DFT results

With DFT (PBEsol), we obtain for ordered CdS<sub>0.5</sub>Se<sub>0.25</sub>Te<sub>0.25</sub> (space group Cm) (ε<sub>biax</sub> = -3% in the (001) plane, all other strains zero) a m<sub>e</sub>* of 0.08 m_e.
With DFT (PBEsol), we obtain for ordered Ba<sub>0.5</sub>Sr<sub>0.5</sub>Zr<sub>0.5</sub>Ti<sub>0.5</sub>O<sub>3</sub> (space group Pmmm) a m<sub>e</sub>* of 0.59 m_e.
With r²SCAN+rVV10, we obtain for BaPbHf<sub>2</sub>O<sub>6</sub> (space group P4/mmm) a m<sub>e</sub>* of 0.81 m_e.
Calculations on ordered Sn<sub>0.5</sub>Si<sub>0.5</sub>O<sub>2</sub> (space group Pc) with DFT (PBEsol) yield a m<sub>e</sub>* of 0.58 m_e.
Calculations on Sn4S5Se3 (space group Pm) (Pm order with 50% unlike pairs) with DFT (LDA) (remark: doubtful) yield a m<sub>e</sub>* of 0.32 m_e.
With DFT (r2SCAN), we obtain for Al3InN4 (space group Cm) (+1.5% uniaxial strain along [010]) a m<sub>e</sub>* of 0.25 m_e.
With revPBE, we obtain for ScInGaN<sub>3</sub> (space group P3m1) a m<sub>e</sub>* of 0.15 m_e.
With r²SCAN+rVV10, we obtain for Hf2N2S (space group P63/mmc) (-1.5% biaxial strain in the (0001) plane) a m<sub>e</sub>* of 0.42 m_e.